DFT results

According to r2SCAN+D3(BJ)-ATM, the (010) Ca₃Mg₂In₃ surface in Immm (9.8 Å slab) has a work function φ of 3.20 eV. According to rev-vdW-DF2, a two-dimensional crystal of ZrGeSSe₃ in Cmc2₁ (number of layers: 2) has a computed lowest direct band-gap energy E_dir of 0.940 eV. At the HSE06 level, the (111) surface of Ba2OsH6 in Fm-3m (13.8 Å film) shows an E_vac − E_CBM of 0.78 eV. According to HSE06, Li substituting for Au in CaY2Au2CuIn3 in Cm (1 in 6) has a DOS within ~0.4 eV of E_F of 0.413 states/eV per atom. According to HSE12s, a neutral vacancy on the Te sublattice (V_Te) in Ni₅InTe in P4/mmm (28-atom supercell) has a DOS within ~0.4 eV of E_F of 0.446 states/eV per atom. According to r2SCAN, CaMnGe₂O₇ in C2 has a max. atomic spin moment m_s of 2.616 Bohr magnetons. According to r2SCAN+rVV10, Ti₅V₃C₂N₂ in Cm has an average volume per atom of 11.8 Å3/atom. At the PBEsol level, a Pt-for-Ru substitution (Pt_Ru) (site 4 of 4) in Ru₄Co₇Ni in P3m1 (doped with 8.33% platinum) shows a cell length a of 2.583 Å, a cell parameter along the c axis of 24.03 Å, a mean dopant–neighbour distance over the 12 closest atoms of 2.600 Å and a change in average atomic volume of 0.552 %. According to r2SCAN+SOC, a Mo-for-Ta substitution (Mo_Ta) in Hf₂Ta₂CN₃ in P3̄m1 (1/8 substitution) has a DOS within ~0.4 eV of E_F of 0.287 states/eV per atom. At the r2SCAN+D3(BJ) level, Al substituting for Sn (site 1 of 2) in ZrSnS3Se in P3m1 (1 in 6) shows a cell length a of 3.681 Å, a cell parameter along the c axis of 23.49 Å, a mean dopant–neighbour distance over the 6 closest atoms of 2.455 Å and a change in average atomic volume of -2.943 %. According to r2SCAN+rVV10, Zr4Ni7Ge6 in Im-3m has a DOS within ~0.4 eV of E_F of 0.755 states/eV per atom. According to GAM, Re substituting for Mn (next to 2 Co, 4 Fe and 6 Mn) in Mn2FeCo in Pmm2 (1 in 16) (remark: doubtful: it includes the strain energy of another functional's geometry) has a substitutional energy of -0.33 eV.